Computed values

Task: estimate the GGA-PBE result for Sc2AlN3 (space group No. 12) (remark: doubtful).
Answer: electron effective mass m* 0.31 m0

Q: What does GGA-PBEsol give for AuNi3In2 (space group No. 187)?
A: The atomic volume is 15.1 Å³/atom.

Q: What does GGA-PBEsol give for Fe2PtNi5 (space group Cmmm)?
A: The magnetization M is 1.17 Bohr magnetons per atom.

Q: What does LDA give for ordered Mg0.25Zn0.75O (space group No. 156) (-1.6% [1-100] uniaxial strain)?
A: The hole effective mass mh* harmonically averaged over directions is 0.663 m0, the E_strained − E_unstrained is 1.198 meV atom⁻¹ and the uniaxial stress σ (positive in tension) is -1.947 GPa.

Q: What does GLLB-SC give for Ge2Sb2S2Te3 (space group Cm) (at 4 GPa)?
A: The computed min. direct gap is 0.523 eV.

Task: estimate the GGA-PBE result for InAl3C3 (space group No. 187).
Answer: DOS within ~0.2 eV of EF 0.261 states/eV per atom

Task: estimate the r²SCAN result for ordered Sc0.5Ga0.5N (space group No. 166) (biaxially strained by -0.5% in the (10-10) plane).
Answer: E_strained − E_unstrained 0.777 meV atom⁻¹ and avg. in-plane stress (+ = tension) -2.209 GPa

Q: What does GGA-PBEsol give for ordered Ba0.5Sr0.5Pd2Sb2 (space group No. 12) (lattice fixed to that of BaSrPd4As4)?
A: The computed bandgap energy is 0.00 eV.